Calculated properties

We ran r²SCAN+rVV10 on Y2LaCa3Te6 (No. 12) and found that its wavelength (dip in reflectance) is 660 nm and its reflectance (dip in reflectance) is 11 %.
When Sc2SrSi3O10 (No. 11) is calculated with r2SCAN, the elastic constant (C46) is 21.9 GPa.
When PbGeTe2 (R-3m) is calculated with r²SCAN+rVV10, the mean Bader charge (Pb) is 0.71 e, the mean Bader charge (Ge) is 0.49 e and the mean Bader charge (Te) is -0.60 e.
When Al16Pd7Mg6 (No. 225) is calculated with r2SCAN, the interband ε2 (3 eV) is 15 and the interband ε2 (5 eV) is 5.2.
We ran r²SCAN+rVV10 on K3PoS2 (No. 189) and found that its mean Bader basin volume (K) is 23.6 Å³, its mean Bader basin volume (Po) is 57.4 Å³ and its mean Bader basin volume (S) is 39.4 Å³.
We ran r2SCAN on Bi2PtPd6 (No. 12) (remark: metallic, and in good metals electrons carry most of the heat) and found that its bulk over shear modulus is 5.72, its longitudinal sound speed is 3.67 km/s, its transverse sound speed is 1.38 km/s, its mean sound speed is 1.57 km/s, its Debye temperature is 181 K and its minimum lattice thermal conductivity is 0.54 W/(m K).
When NaTl2AgI4 (P2/m) is calculated with r²SCAN+rVV10 shifted to the HSE06 gap, the onset of direct absorption at 1 per μm is 3.24 eV, the calculated onset above band gap is 0.44 eV, the onset of direct absorption at 10 per μm is 3.44 eV, the direct absorption at 589 nm is 0.00 per μm and the efficiency of an ideal solar cell 0.5 μm thick by direct absorption is 3.8 %.
We ran r²SCAN+rVV10 on TcRb2Cl5F (No. 107) and found that its distance to the next valence band of its spin is 0.09 eV.